First-principles data

DFT-HSE06 predicts that Ag3Cd3Ga11Te20 [R3] has a calculated band gap of 1.7 eV. DFT-r2SCAN gives a (112) slab of tetragonal Th$_{3}$As$_{4}$ [P4/nmm] a work function Φ of 3.2 eV. r²SCAN+U predicts that monoclinic NaNi$_{3}$O$_{6}$ [C2/m] has a heat of formation of -1.0 eV/atom. DFT-r2SCAN gives orthorhombic LaMgSb$_{2}$ [Pbcm] a spin polarization of the current (negative for minority spin) of 0.00 %, a minimum plasma frequency over all directions of 0.29 eV, a largest r2SCAN plasma frequency ω$_{p}$ over all directions of 5.63 eV, a ρ × λ of 46.0 10⁻¹⁶ Ω m², a best-axis resistivity scaling figure of merit ρ$_{0}$ × λ of 17.9 10⁻¹⁶ Ω m² and an rms Fermi velocity of 9.12 10⁵ m/s.